Calculated properties

Q: What does r²SCAN give for the Y₂CoZn(110) surface in Fm3̄m (7.2-Å-thick slab)?
A: The average nearest-neighbor distance ⟨dNN⟩ is 2.865 angstrom, the geometric slab thickness excluding atomic radii is 4.886 angstrom and the minimum interatomic distance is 2.672 angstrom.

Q: What does r²SCAN give for the BaMgCu(100) surface in P4/nmm (6.5-Å-thick slab)?
A: The average nearest-neighbor distance ⟨dNN⟩ is 2.862 angstrom, the geometric slab thickness excluding atomic radii is 4.265 angstrom and the minimum interatomic distance is 2.599 angstrom.

Task: estimate the r²SCAN result for the Mg₂Ti₄CN(112̄0) surface in P3̄m1 (4.6-Å-thick slab).
Answer: average nearest-neighbor distance ⟨dNN⟩ 2.247 angstrom, geometric slab thickness excluding atomic radii 3.072 angstrom and minimum interatomic distance 1.923 angstrom

Q: What does HSE06+D3 give for a freestanding sheet of silicon phosphide in R3̄m (2 ML)?
A: The average nearest-neighbor distance ⟨dNN⟩ is 2.255 angstrom, the out-of-plane distance between the outermost atoms is 11.98 angstrom and the average interlayer distance d is 7.671 angstrom.

Q: What does r²SCAN give for the (001) surface of ReTe2 in Pa-3 (6.5 Å film)?
A: The average nearest-neighbor distance ⟨dNN⟩ is 2.694 angstrom, the geometric slab thickness excluding atomic radii is 3.527 angstrom and the minimum interatomic distance is 2.694 angstrom.

Task: estimate the HSE result for the FrRb₂TaTe₄(100) surface in I4̄2m (8.7-Å-thick slab).
Answer: average nearest-neighbor distance ⟨dNN⟩ 3.029 angstrom, geometric slab thickness excluding atomic radii 7.983 angstrom and minimum interatomic distance 2.587 angstrom

Q: What does HSE give for the KCaSbI₆(112̄0) surface in P312 (7.8-Å-thick slab)?
A: The average nearest-neighbor distance ⟨dNN⟩ is 2.965 angstrom, the geometric slab thickness excluding atomic radii is 8.139 angstrom and the minimum interatomic distance is 2.796 angstrom.

Q: What does GGA-PBEsol give for the indium(I) selenide(100) surface in C2/m (9.1-Å-thick slab)?
A: The average nearest-neighbor distance ⟨dNN⟩ is 2.854 angstrom, the geometric slab thickness excluding atomic radii is 7.225 angstrom and the minimum interatomic distance is 2.685 angstrom.

Task: estimate the HSE06+D3 result for a sheet of SnTeS4 in C2/m (1 layer).
Answer: average nearest-neighbor distance ⟨dNN⟩ 2.580 angstrom, out-of-plane distance between the outermost atoms 3.007 angstrom, unit-cell parameter a 3.705 angstrom and unit-cell edge length b 6.446 angstrom

Task: estimate the r²SCAN result for the ScHfCu(110) surface in I4mm (8.9-Å-thick slab).
Answer: average nearest-neighbor distance ⟨dNN⟩ 2.672 angstrom, geometric slab thickness excluding atomic radii 6.755 angstrom and minimum interatomic distance 2.582 angstrom

Task: estimate the r²SCAN result for the Mg₄Ag₃Sn(112̄0) surface in R3̄m (9.5-Å-thick slab).
Answer: average nearest-neighbor distance ⟨dNN⟩ 2.852 angstrom, geometric slab thickness excluding atomic radii 7.574 angstrom and minimum interatomic distance 2.809 angstrom

Q: What does HSE give for the BeZn₂STe₂(101̄0) surface in P6₃mc (3.5-Å-thick slab)?
A: The average nearest-neighbor distance ⟨dNN⟩ is 2.296 angstrom, the geometric slab thickness excluding atomic radii is 2.679 angstrom and the minimum interatomic distance is 1.981 angstrom.